DFT-PBEsol predicts that the band of the Hf-N stretch of NH2 bonded to Hf (mixed with the motion of the slab's own bonds; the higher in wavenumber of 2 such; one mode per cell) at the reacting site before the step N-HfCl(NH2)2* + NH3 → N-Hf(NH2)3* + HCl (earlier: HfCl4 binds at N-H and loses Cl as HCl, then NH3 replaces the grafted group's Cl with NH2, releasing HCl (twice)) on β-Si3N4(0001) with 6.0 NH2 and 6.0 NH per nm² (1.5 nm² cell) (remark: such values missed their lab check in r2SCAN+rVV10; less sure, as it couples to atoms that were held) has a harmonic wavenumber of 534 cm-1.

r2SCAN+rVV10 predicts that the band of the Si-O stretch of O bonded to Hf and Si (mixed with the Hf-O stretch of O bonded to Hf and Si; bend of OH bonded to Si; one mode per cell) at the reacting site after the step Si-O-H* + HfCl4 → Si-O-HfCl3* + HCl (earlier: SiCl4 binds at O-H and loses Cl as HCl, then H2O replaces the grafted group's Cl with OH, releasing HCl (three times)) on low-cristobalite SiO2(101) (single-silanol coverage: 4.9 nm⁻²) (1.6 nm² surface cell) (remark: such values missed their lab check in r2SCAN+rVV10; the product may have lower forms) has a harmonic wavenumber of 1028 cm-1 and a vibrational wavenumber in the harmonic approximation with hydrogen exchanged for deuterium of 1027 cm-1.

PBEsol at r2SCAN's lattice gives the Mg_Si-C_i complex in 4H-carborundum (4H polytype, charge +1, Cs symmetry, local vibrational mode: the highest of 8, shared by the defect's Mg and C) a harmonic wavenumber of 1043 cm-1.

rev-vdW-DF2 predicts that the band of the skeletal bend at CH bonded to two C and Ru (mixed with the skeletal bend at CH bonded to two C and two Ru; antisymmetric Ru-C stretch of CH bonded to two C and Ru; the 4th highest in wavenumber of 4 such; one mode per cell) at the reacting site after the step RuCp2 → C10H9Ru* + H* (RuCp2 dissociates at a C-H bond of a ring) on bare ruthenium (0001) substrate (1.0 nm² surface cell) (remark: such values missed their lab check in r2SCAN+rVV10; the product may have lower forms) has a harmonic wavenumber of 546 cm-1.

RPBE at r2SCAN's lattice gives the Si_Ga-V_Ga complex in wurtzite gallium mononitride in No. 186 (charge -2, C1 symmetry, local vibrational mode: the 2nd highest of 6 found about its light atoms, mostly of atoms other than the defect's Si) (remark: the defect has a further local mode, which wasn't calculated; may lie within the host's longitudinal optical band) a harmonic wavenumber of 754 cm-1.

r2SCAN+rVV10 predicts that the band of the Ga-O stretch of OH bonded to Ga (2 modes per cell) at the reacting site after the step O-HfCl3* + H2O → O-HfCl2(OH)* + HCl (earlier: HfCl4 binds at O-H and loses Cl as HCl) on amorphous InGaZnO4 surface with 6.9 OH groups per nm² (1.2 nm² surface cell) (remark: such values missed their lab check in r2SCAN+rVV10; one small patch, and a learned potential made the glass; other bonds also changed, which the equation doesn't show; the product may have lower forms) has an intensity-weighted average harmonic wavenumber of 644 cm-1 and a vibrational wavenumber in the harmonic approximation with hydrogen exchanged for deuterium of 637 cm-1.

DFT-PBEsol predicts that the band of the Al-O stretch of O bonded to two Al and Hf (mixed with the Hf-O stretch of O bonded to two Al and Hf; one mode per cell) at the reacting site before the step O-H* + O-Hf(OH)3* → (O)2Hf(OH)2* + H2O (earlier: HfCl4 binds at O-H and loses Cl as HCl, then H2O replaces the grafted group's Cl with OH, releasing HCl (three times)) on surface-hydroxylated α-Al2O3(0001) with bridge-bonded OH at an areal density of 15.3 nm⁻² (1.4 nm² surface cell) (remark: such values missed their lab check in r2SCAN+rVV10) has a harmonic wavenumber of 768 cm-1.

rev-vdW-DF2 predicts that the band of the skeletal bend at Mo bonded to Cl, two O and Si (mixed with the motion of the slab's own bonds; one mode per cell) at the reacting site after the step Si-H* + MoO2Cl2 → Si-MoO2Cl* + HCl on H-passivated Si(111) surface with one H bonded to each top-layer Si (1.2 nm² surface cell) (remark: the product may have lower forms; less sure, as it couples to atoms that were held) has a harmonic wavenumber of 308 cm-1.